Computed values

r2SCAN+rVV10 predicts that MoReSe4 (space group P-6m2) has a D(E) averaged from about 0.2 eV below to about 0.2 eV above E_F of 0.538 states/eV per atom. LDA gives Zr3MoN4 (space group Cmmm) (at 12 GPa) a D(E) averaged from about 0.2 eV below to about 0.2 eV above E_F of 0.307 states/eV per atom. LDA predicts that Cu2AgIn (space group F-43m) has a D(E) averaged from about 0.2 eV below to about 0.2 eV above E_F of 0.265 states/eV per atom and an average band velocity magnitude at E_F of 12.90 10⁵ m/s. PBEsol predicts that vanadium(III) nitride (space group P63/mmc) has a D(E) averaged from about 0.2 eV below to about 0.2 eV above E_F of 0.385 states/eV per atom and an average band velocity magnitude at E_F of 2.833 10⁵ m/s. PBEsol gives SnCSi (space group Cm) a D(E) averaged from about 0.2 eV below to about 0.2 eV above E_F of 0.267 states/eV per atom. PBE gives LaPd2 (space group P6/mmm) ((0001)-plane biaxial strain: +1%) a D(E) averaged from about 0.2 eV below to about 0.2 eV above E_F of 0.567 states/eV per atom, an average band velocity magnitude at E_F of 4.432 10⁵ m/s, a ΔE vs. the undeformed cell of 2.087 meV atom⁻¹ and a mean biaxial stress (tension positive) of 1.698 GPa. LDA predicts that NbN (space group Fm-3m) has a D(E) averaged from about 0.2 eV below to about 0.2 eV above E_F of 0.500 states/eV per atom and an average band velocity magnitude at E_F of 8.221 10⁵ m/s. PBEsol gives AuZn3 (space group Pm-3m) (same cell size and shape as AuCu3) (remark: doubtful) a D(E) averaged from about 0.2 eV below to about 0.2 eV above E_F of 0.194 states/eV per atom.